First-principles data

Ba2CaAg2CuF14 (space group C2/c)
functional: HSE06
computed direct band gap: 0.90 eV

Na3TiF6 (space group P21/c)
functional: HSE06
computed direct band gap: 3.36 eV

Li3CuAt4 (space group I-42m)
functional: HSE06
computed direct band gap: 3.20 eV
computed SOC-corrected band gap: 2.39 eV
computed E_g^dir (with SOC): 2.39 eV

ZnSbO2Cl (space group P21/m)
functional: HSE06
computed direct band gap: 4.25 eV
computed SOC-corrected band gap: 3.87 eV
computed E_g^dir (with SOC): 4.23 eV

HgMnI3 (space group P-1)
functional: HSE06
computed direct band gap: 2.77 eV
computed SOC-corrected band gap: 2.62 eV

C15H10N4O2 (space group P-1)
functional: HSE06
computed direct band gap: 3.44 eV
computed SOC-corrected band gap: 3.32 eV

Ce3AgS6 (space group Cmc21)
functional: HSE06
computed direct band gap: 0.26 eV

Ra3Ti2S7 (space group I4/mmm)
functional: HSE06
computed direct band gap: 0.81 eV
computed SOC-corrected band gap: 0.63 eV
computed E_g^dir (with SOC): 0.70 eV